Computed values

| Crystal | Symmetry | Case | Functional | Remark | Result |
|---|---|---|---|---|---|
| single W adatom on the Ta(110) surface whose outermost layer is one-quarter Au | - | - | RPBE | the same calculation in r2SCAN+rVV10 missed its lab check on metal adatoms; the added element's arrangement is assumed | atomic adsorption energy with respect to the isolated atom (negative means binding) -5.645 eV |
| bare Pd(111) surface | - | C atom (bonded to 2 H and 2 C; one of 2 alike) of intact adsorbed Ru(EtCp)2, areal coverage of 0.95 per square nanometer | RPBE ΔSCF on r²SCAN+rVV10 geometries | not checked against measurements; partly dissociated, with a bond stretched by over 18% | core-level C 1s binding-energy shift (relative to C bonded to 2 H and 2 C in gaseous Ru(EtCp)2, after adding the adsorbate-free surface's work function) -0.74 eV |
| cuprite dicopper oxide | - | defect pair of the O vacancy and Cu-site Zn, charge +1, atom: Cu with 1 O at 1.93 Å, 2 Cu at 2.42 to 2.43 Å and 1 Zn at 2.48 Å, 1.5 Å from the defect | PBEsol ΔSCF on r²SCAN geometries | such values missed their lab check, which had only other elements | ΔEB(Cu 2p) relative to the perfect crystal 0.71 eV |
| a bilayer of GaSe-type In2SSe (S-In-In-Se from the bottom) on GaSe-type In2SSe (Se-In-In-S from the bottom) sliding from AbbA BccB to AbbA CaaC stacking | - | sites lettered from the bottom, anions in capitals | rev-vdW-DF2 | not checked against measurements | a (constrained to the monolayer lattice constant aML) 3.957 Å; change in the electrostatic potential offset (upper vacuum plateau minus lower) -58.7 mV; 2D switchable OOP polarization (half the absolute change in dipole moment per area) 0.260 pC/m; monolayer (1L) 2D stiffness C11 55.1 N/m; monolayer (1L) 2D stiffness C12 15.1 N/m |
| GaAs (gallium monoarsenide) | - | Fe interstitial, charge +1, spin 3/2, about C3v symmetry, nucleus: Ga with 4 As at 2.41 to 2.53 Å and 1 Fe at 2.56 Å, 2.56 Å from the atom with the most spin, mean of 3 alike | DD-PBE0 on HSE06 geometries | - | spin density integrated over the atom's Voronoi cell -0.002 electrons |
| H2O adsorbed on the Mo(321) surface at an ethylbenzene precoverage of 1.2 nm⁻² | - | 1.67 nm² cell, PhEt: ethylbenzene | optB88-vdW//rev-vdW-DF2 | the same calculation in rev-vdW-DF2 missed its lab check on clean surfaces; the clean surface's cell may differ in width | coverage-induced change in adsorption energy from the clean surface (positive if weaker) 0.00 eV |
| ZrCl4 adsorbed on bare IrO2(110) | - | coverage 0.83 per nm², intact | r²SCAN+rVV10 | partly dissociated, with a bond stretched by over 18%; the thin slab distorts; at best metastable, as a reacted form is lower in r2SCAN+rVV10 | shortest interfacial Cl-Ir bond, adsorbate Cl to substrate Ir 2.33 Å; shortest interfacial Zr-O bond, adsorbate Zr to substrate O 2.10 Å; largest Zr-Cl bond length change, adsorbed minus free molecule 0.487 Å |
| a-In–Ga–Zn–O with cation ratio In:Ga:Zn = 3:2:1 | - | O atom (neighbours Ga at 1.89 Å (which has 4 O), In at 2.22 Å (6 O), Zn at 2.25 Å (5 O), In at 2.46 Å (6 O), In at 2.54 Å (4 O); 3.01 Å from the defect) at an O vacancy (charge 0; the missing O was bonded to 1 In, 1 Ga and 1 Zn; nearest metals In at 1.8 Å, Ga at 2.5 Å, Zn at 2.6 Å, Zn at 2.7 Å and In at 3.3 Å), 1 eV broadening, energies calibrated against the measured ZnO peak | r²SCAN with half a core hole | not checked against measurements; a learned potential made the glass; it may ionize in a larger cell | O K-edge XAS peak cross-section (1st of 3 peaks) 0.90 Mb; O K-edge absorption cross section at the 2nd of 3 peaks 1.03 Mb; O K-edge absorption cross section at the 3rd of 3 peaks 0.73 Mb |
| In-Ga-O in the amorphous phase (In:Ga at. ratio 1:2) | - | O atom (neighbours Ga at 1.90 Å (which has 4 O), Ga at 1.95 Å (4 O), Ga at 2.16 Å (5 O), In at 2.29 Å (6 O); 2.85 Å from the defect) at an O vacancy holding one H (charge -1; as H on metal; the missing O was bonded to 1 In and 2 Ga; nearest metals Ga at 1.5 Å, In at 1.6 Å, Ga at 2.3 Å, Ga at 3.3 Å and In at 3.4 Å) | DFT-r2SCAN | such values missed their lab check; a learned potential made the glass; metals trap two of the electrons, and in HSE06 such forms are almost never as stable as charge +1 | ¹⁷O C_Q -2.85 MHz; quadrupole asymmetry parameter η 0.34 |
| one Ti adatom at the triangular-microfaceted B step of the Mg(0001) surface | - | - | transition-state theory on RPBE with r²SCAN+rVV10's prefactor | the same calculation in r2SCAN+rVV10 missed its lab check on barriers; the adatom is metastable, as it's lower once it enters or rearranges the surface; only a scale, as the barrier is under 3 kT | k_edge per path for hopping along the step foot (T = 400 °C) 1.7e+11 s⁻¹ |
| ordered Hf0.5Zr0.5O2 | Pc | defect pair of Hf-site W and Zr-site La, polar orthorhombic phase, Hf and Zr in alternate (001) planes, charge -2, spin 3/2, about C1 symmetry, nucleus: O with 1 Hf at 2.05 Å, 1 W at 2.11 Å, 1 Zr at 2.18 Å and 1 La at 2.83 Å, 2.11 Å from the atom with the most spin | DFT-HSE06 | - | isotropic hyperfine parameter a for ¹⁷O -0.99 MHz; ¹⁷O anisotropic hfi parameter (A∥ − a)/2 2.00 MHz; spin density integrated over the atom's Voronoi cell 0.111 electrons; p-projected spin magnetization within the atom's PAW sphere 0.027 electrons |
| surface reaction Al(CH3CH(CH2)CH3)_ads → Al_ads + CH3CH(CH2)CH3_ads on Al/Ru-terminated RuAl(110) | - | - | rev-vdW-DF2 | - | Al–C distance in the transition state, breaking bond 2.51 Å; modulus of the imaginary harmonic frequency of the transition structure on a rigid slab 167 cm⁻¹; net adsorbate charge at the transition state from Bader analysis 0.74 e; ZPE(TS) − ZPE(reactant state) -0.07 eV |